Computed values

BiSb [P4/mmm], initial structure: Pm
functional: WC
remark: doubtful
average Fermi velocity: 12.85 10⁵ m/s

InBP$_2$ [P$\bar{6}$m2]
functional: r²SCAN+SOC
average Fermi velocity: 2.851 10⁵ m/s

ThZn$_2$ [P6/mmm], shear strain of +1.2% between the [1$\bar{1}$00] and [11$\bar{2}$0] directions
functional: r²SCAN
remark: doubtful
average Fermi velocity: 3.422 10⁵ m/s

IrRh$_2$Al [P4/mmm]
functional: PW91
average Fermi velocity: 3.718 10⁵ m/s

Tl$_3$Al [P$\bar{6}$m2]
functional: LDA
average Fermi velocity: 8.605 10⁵ m/s

WC [P6$_3$mc], constrained to the WN lattice
functional: PBE
average Fermi velocity: 3.734 10⁵ m/s
elastic stiffness constant C$_{11}$: 450.3 GPa
elastic stiffness constant C$_{12}$: 228.9 GPa
elastic stiffness constant C$_{13}$: 235.5 GPa
elastic stiffness constant C$_{33}$: 637.3 GPa
elastic stiffness constant C$_{44}$: -8.62 GPa

simple cubic Sb
functional: PBEsol
average Fermi velocity: 15.85 10⁵ m/s

CuSnO2 [P4mm]
functional: rVV10
average Fermi velocity: 3.735 10⁵ m/s

B2 CoFe [Pm$\bar{3}$m]
functional: PBEsol
average Fermi velocity: 3.691 10⁵ m/s
largest single-site spin moment (m$_{max}$): 2.722 μB
E − E(CuPt-type): -106.1 meV atom⁻¹
expt.: ordered moment 2.9 μB (for Fe, ordered alloy, neutron diffraction and magnetometer)

γ-TiH [P4$_2$/mmc], -1.2% (001) biaxial strain
functional: r²SCAN
average Fermi velocity: 2.782 10⁵ m/s
E(ε) − E(0): 1.895 meV atom⁻¹
mean in-plane stress (negative in compression): -2.448 GPa

PbCdTe2 [P4/mmm]
functional: WC
average Fermi velocity: 5.342 10⁵ m/s

LiInAuSn [F-43m]
functional: WC
remark: doubtful
average Fermi velocity: 8.651 10⁵ m/s

B1 AgF
functional: LDA
average Fermi velocity: 2.134 10⁵ m/s

ZnAl [Fd$\bar{3}$m]
functional: rSCAN
average Fermi velocity: 13.66 10⁵ m/s

AgIn$_2$ [P6/mmm]
functional: LAK
average Fermi velocity: 11.54 10⁵ m/s

Bi [Pm$\bar{3}$m], at 10 GPa
functional: WC+SOC
average Fermi velocity: 14.10 10⁵ m/s

CuNi [P$\bar{6}$m2]
functional: r²SCAN
average Fermi velocity: 3.805 10⁵ m/s

4H-Au, +0.75% uniaxial deformation along [0001]
functional: PBEsol
average Fermi velocity: 12.94 10⁵ m/s
E(ε) − E(0): 0.102 meV atom⁻¹
axial stress under uniaxial loading (tensile positive): 0.716 GPa

TiPd [R$\bar{3}$m]
functional: PBE
average Fermi velocity: 3.038 10⁵ m/s
E − E(CsCl-type): 100.4 meV atom⁻¹

CoNiCuAl [P4mm]
functional: PBEsol
remark: doubtful
average Fermi velocity: 2.430 10⁵ m/s

L12 TiPd$_3$ [Pm$\bar{3}$m]
functional: rSCAN
average Fermi velocity: 2.668 10⁵ m/s
arithmetic mean of the Voigt and Reuss shear moduli: 95.13 GPa
Young's modulus E in the Hill approximation: 246.4 GPa
elastic stiffness constant C$_{11}$: 290.5 GPa
elastic stiffness constant C$_{12}$: 155.7 GPa
elastic stiffness constant C$_{44}$: 119.8 GPa

MnNiGa$_2$ [Fm$\bar{3}$m]
functional: LDA
average Fermi velocity: 3.565 10⁵ m/s

InAlNSb [R3m], +2% (0001) biaxial strain
functional: LDA
remark: doubtful
average Fermi velocity: 4.010 10⁵ m/s
E(ε) − E(0): 5.837 meV atom⁻¹

HfZrN$_2$ [P4/mmm]
functional: PBE
remark: doubtful
average Fermi velocity: 10.13 10⁵ m/s